Calculated properties

isolated slab with 6 metal-atom layers built from bulk P21/c Hf0.5Zr0.5O2 in the (-111) orientation, planes alternating Hf and Zr, unpassivated, 1 Zn substituting Hf plus 1 O vacancy per 44 Å² surface cell, dopants mid-film by r2SCAN+rVV10 (remark: not checked against measurements) → avg. effective CN of Zn 4.6, average Zn bond length 2.077 Å, average Bader charge on the zinc atoms 1.36 e, minimum distance between Zn and the oxygen vacancy 2.27 Å, average change in host bond vectors far from the dopant sites 0.05 Å